Q: What does HSE06 on r2SCAN geometries give for an O atom (bonded to 3 In and 1 Zn; 2.80 Å from the defect) at an O vacancy (charge +2; the missing O was bonded to 4 In; nearest metals In at 2.1 Å, In at 2.2 Å, In at 2.4 Å, In at 2.8 Å and In at 3.6 Å) in amorphous In-Zn-O with In:Zn = 5:1 (remark: such values missed their lab check; a learned potential made the glass)?
A: The oxygen-17 quadrupolar coupling C_Q is 5.21 MHz.

Task: estimate the LAK on r2SCAN geometries result for an O atom (bonded to 3 In and 1 Ga; 2.69 Å from the defect) at interstitial H (charge -1; as H on metal; nearest metals Ga at 1.7 Å, Zn at 1.8 Å, Zn at 2.6 Å, In at 3.0 Å and Ga at 3.1 Å) in non-crystalline InGaZnO4 formed by cooling at 270 kelvin per picosecond (remark: such values missed their lab check; a learned potential made the glass; usually not the lowest form at this charge).
Answer: oxygen-17 quadrupolar coupling C_Q 2.53 MHz

Task: estimate the r²SCAN result for an O atom (bonded to 2 Ga and 1 Zn; 2.92 Å from the defect) at an O vacancy (charge 0; the missing O was bonded to 2 In and 1 Ga; nearest metals Ga at 1.6 Å, In at 1.8 Å, In at 1.9 Å, In at 3.1 Å and Ga at 3.3 Å) in a-InGaZnO (In:Ga:Zn = 4:2:3) (remark: such values missed their lab check; a learned potential made the glass).
Answer: oxygen-17 quadrupolar coupling C_Q 4.64 MHz and η (EFG) 0.50

Q: What does HSE06 on r2SCAN geometries give for an O atom (bonded to 4 Ga at 1.86 to 2.23 Å) in amorphous Ga2O3 (defect-free, quenched sample 1) (remark: such values missed their lab check; a learned potential made the glass)?
A: The oxygen-17 quadrupolar coupling C_Q is 4.86 MHz.

Q: What does LAK on r2SCAN geometries give for an O atom (bonded to 3 In and 1 Zn; 3.46 Å from the defect) at interstitial H (charge -1; as H on metal; nearest metals In at 1.8 Å, Ga at 1.9 Å, Zn at 3.3 Å, In at 3.4 Å and In at 3.4 Å) in amorphous In-Ga-Zn oxide (In:Ga:Zn = 2:2:1) (remark: such values missed their lab check; a learned potential made the glass; usually not the lowest form at this charge; includes a lasting rearrangement of the glass)?
A: The oxygen-17 quadrupolar coupling C_Q is 2.32 MHz.

Task: estimate the HSE06 on r2SCAN geometries result for an O atom (bonded to 1 In and 3 Zn at 1.94 to 2.13 Å) in a-InGaZnO (In:Ga:Zn = 1:1:4) (pristine structure from quench run 2) (remark: such values missed their lab check; a learned potential made the glass).
Answer: oxygen-17 quadrupolar coupling C_Q -2.66 MHz

Q: What does r²SCAN give for an O atom (neighbours Zn at 2.00 Å (which has 4 O), Zn at 2.02 Å (4 O), Zn at 2.09 Å (4 O), In at 2.20 Å (6 O); 3.44 Å from the defect) at an O vacancy (charge 0; the missing O was bonded to 1 In and 3 Zn; nearest metals In at 1.7 Å, Zn at 1.7 Å, Zn at 1.7 Å, Zn at 2.6 Å and Zn at 3.3 Å) in amorphous In-Zn oxide (In:Zn = 1:1) (remark: such values missed their lab check; a learned potential made the glass)?
A: The oxygen-17 quadrupolar coupling C_Q is 2.79 MHz and the η (EFG) is 0.66.

Task: estimate the r²SCAN result for an O atom (bonded to 2 In and 1 Ga; 3.81 Å from the defect) (the lower in coupling of 2 such) at an O vacancy holding two H (charge 0; as two H on metals; the missing O was bonded to 3 In; nearest metals In at 2.1 Å, In at 2.1 Å, In at 2.1 Å, Ga at 3.2 Å and Zn at 3.7 Å) in a-InGaZnO (In:Ga:Zn = 1:2:1) (remark: such values missed their lab check; a learned potential made the glass).
Answer: oxygen-17 quadrupolar coupling C_Q 4.21 MHz and η (EFG) 0.26

Q: What does HSE06 on r2SCAN geometries give for an O atom (bonded to 1 In and 2 Zn; to 1 In and 3 Zn without the defect; 1.70 Å from the defect) at an O vacancy holding two H (charge +2; as one H on metal and a hydroxyl; the missing O was bonded to 2 In and 2 Zn; nearest metals Zn at 1.9 Å, In at 2.0 Å, In at 2.3 Å, Zn at 3.0 Å and Zn at 3.5 Å) in amorphous In-Zn-O with In:Zn = 1:2 (remark: such values missed their lab check; a learned potential made the glass)?
A: The oxygen-17 quadrupolar coupling C_Q is 4.80 MHz.

Task: estimate the r²SCAN result for an O atom (bonded to 2 In and 2 Zn; to 2 In, 1 Ga and 1 Zn without the defect; 2.80 Å from the defect) at an O vacancy holding one H (charge -1; as H on metal; the missing O was bonded to 2 Ga and 1 Zn; nearest metals Zn at 1.7 Å, Ga at 1.8 Å, Ga at 2.6 Å, Zn at 2.9 Å and In at 3.2 Å) in amorphous In-Ga-Zn oxide (In:Ga:Zn = 2:1:2) (remark: such values missed their lab check; a learned potential made the glass; it may ionize in a larger cell; metals trap two of the electrons, and in HSE06 such forms are almost never as stable as charge +1; includes a lasting rearrangement of the glass).
Answer: oxygen-17 quadrupolar coupling C_Q 1.89 MHz and η (EFG) 0.37

Task: estimate the LAK on r2SCAN geometries result for an O atom (bonded to 3 In and 1 Ga; 3.89 Å from the defect) at interstitial H (charge +1; as a hydroxyl; nearest metals In at 2.6 Å, In at 2.7 Å, In at 2.7 Å, In at 3.0 Å and Ga at 3.0 Å) in amorphous In-Ga oxide (In:Ga = 1:1) (remark: such values missed their lab check; a learned potential made the glass; includes a lasting rearrangement of the glass).
Answer: oxygen-17 quadrupolar coupling C_Q 2.31 MHz

Q: What does LAK on r2SCAN geometries give for an O atom (bonded to 3 In; 3.67 Å from the defect) at interstitial H (charge -1; as H on metal; nearest metals Zn at 1.7 Å, Zn at 1.8 Å, Zn at 1.9 Å, In at 3.3 Å and In at 3.3 Å) in a-InGaZnO (In:Ga:Zn = 5:1:3) (remark: such values missed their lab check; a learned potential made the glass; usually not the lowest form at this charge)?
A: The oxygen-17 quadrupolar coupling C_Q is 5.72 MHz.

Q: What does LAK on r2SCAN geometries give for an O atom (bonded to 1 In and 3 Zn; 3.98 Å from the defect) at interstitial H (charge -1; as a hydroxyl; nearest metals Zn at 2.4 Å, Ga at 2.4 Å, Zn at 2.6 Å, Ga at 2.9 Å and Zn at 3.2 Å) in a-InGaZnO (In:Ga:Zn = 1:3:6) (remark: such values missed their lab check; a learned potential made the glass; it may ionize in a larger cell; metals trap two of the electrons, and in HSE06 such forms are almost never as stable as charge +1)?
A: The oxygen-17 quadrupolar coupling C_Q is -1.70 MHz.

Q: What does LAK on r2SCAN geometries give for an O atom (bonded to 3 In and 1 Zn at 2.13 to 2.24 Å) in a-InGaZnO (In:Ga:Zn = 10:1:1) (pristine structure from quench run 2) (remark: such values missed their lab check; a learned potential made the glass)?
A: The oxygen-17 quadrupolar coupling C_Q is 1.37 MHz.

Task: estimate the HSE06 on r2SCAN geometries result for an O atom (bonded to 1 In and 3 Ga; 3.05 Å from the defect) at an O vacancy holding two H (charge +2; as one H on metal and a hydroxyl; the missing O was bonded to 1 In and 2 Ga; nearest metals Ga at 1.8 Å, In at 2.1 Å, Ga at 2.2 Å, In at 3.3 Å and Ga at 3.6 Å) in amorphous In-Ga oxide (In:Ga = 1:2) (remark: such values missed their lab check; a learned potential made the glass; the structure isn't a minimum in HSE06).
Answer: oxygen-17 quadrupolar coupling C_Q 2.47 MHz

Q: What does r²SCAN give for an O atom (bonded to 1 Ga and 3 Zn; 3.81 Å from the defect) at an O vacancy (charge +2; the missing O was bonded to 4 Zn; nearest metals Zn at 2.2 Å, Zn at 2.6 Å, Zn at 3.0 Å, Ga at 3.1 Å and Zn at 3.2 Å) in amorphous Ga-Zn-O with Ga:Zn = 1:2 (remark: such values missed their lab check; a learned potential made the glass)?
A: The oxygen-17 quadrupolar coupling C_Q is 2.15 MHz and the η (EFG) is 0.37.

Q: What does HSE06 on r2SCAN geometries give for an O atom (bonded to 4 In at 2.16 to 2.30 Å) in amorphous In2O3 (defect-free, quenched sample 2) (remark: such values missed their lab check; a learned potential made the glass)?
A: The oxygen-17 quadrupolar coupling C_Q is -2.29 MHz.

Task: estimate the r²SCAN result for an O atom (bonded to 1 In, 1 Ga and 2 Zn at 1.86 to 2.26 Å) in a-InGaZnO (In:Ga:Zn = 1:1:2) (pristine structure from quench run 1) (remark: such values missed their lab check; a learned potential made the glass).
Answer: oxygen-17 quadrupolar coupling C_Q 1.80 MHz and η (EFG) 0.84

Task: estimate the HSE06 on r2SCAN geometries result for an O atom (bonded to 2 In and 2 Zn; 3.71 Å from the defect) at interstitial H (charge +1; as a hydroxyl; nearest metals Zn at 2.3 Å, In at 2.4 Å, In at 2.5 Å, Zn at 2.6 Å and In at 3.0 Å) in a-InGaZnO (In:Ga:Zn = 5:1:6) (remark: such values missed their lab check; a learned potential made the glass).
Answer: oxygen-17 quadrupolar coupling C_Q 1.49 MHz

Q: What does HSE06 on r2SCAN geometries give for an O atom (bonded to 2 In and 1 Ga at 1.90 to 2.09 Å) in amorphous In-Ga-O with In:Ga = 3:1 (pristine structure from quench run 2) (remark: such values missed their lab check; a learned potential made the glass)?
A: The oxygen-17 quadrupolar coupling C_Q is 5.70 MHz.

Task: estimate the HSE06 on r2SCAN geometries result for an O atom (bonded to 3 In; 3.62 Å from the defect) at interstitial H (charge -1; as H on metal; nearest metals In at 1.8 Å, Ga at 1.8 Å, Zn at 2.8 Å, Ga at 3.0 Å and In at 3.1 Å) in a-InGaZnO (In:Ga:Zn = 2:3:1) (remark: such values missed their lab check; a learned potential made the glass; usually not the lowest form at this charge).
Answer: oxygen-17 quadrupolar coupling C_Q 5.83 MHz

Task: estimate the r²SCAN result for an O atom (bonded to 1 In, 1 Ga and 2 Zn; 3.19 Å from the defect) at an O vacancy holding one H (charge +1; as H on metal; the missing O was bonded to 1 In, 1 Ga and 2 Zn; nearest metals Ga at 1.8 Å, Zn at 2.0 Å, Zn at 2.4 Å, In at 2.6 Å and Zn at 3.5 Å) in a-InGaZnO (In:Ga:Zn = 2:1:3) (remark: such values missed their lab check; a learned potential made the glass).
Answer: oxygen-17 quadrupolar coupling C_Q -3.11 MHz and η (EFG) 0.37

Task: estimate the HSE06 on r2SCAN geometries result for an O atom (neighbours Ga at 1.82 Å (which has 4 O), Ga at 1.83 Å (4 O), Zn at 2.11 Å (5 O); 2.65 Å from the defect) at an O vacancy (charge +2; the missing O was bonded to 3 Ga; nearest metals Ga at 2.3 Å, Ga at 2.3 Å, Ga at 2.6 Å, Ga at 2.8 Å and Ga at 3.5 Å) in amorphous Ga-Zn-O with Ga:Zn = 5:1 (remark: such values missed their lab check; a learned potential made the glass).
Answer: oxygen-17 quadrupolar coupling C_Q 5.53 MHz and η (EFG) 0.64

Task: estimate the HSE06 on r2SCAN geometries result for an O atom (bonded to 3 In and 1 Ga; 3.96 Å from the defect) at interstitial H (charge +1; as a hydroxyl; nearest metals Ga at 2.6 Å, In at 2.6 Å, In at 2.6 Å, In at 3.0 Å and Zn at 3.2 Å) in a-InGaZnO (In:Ga:Zn = 3:1:1) (remark: such values missed their lab check; a learned potential made the glass; the sign means little, as η is near 1).
Answer: oxygen-17 quadrupolar coupling C_Q -2.77 MHz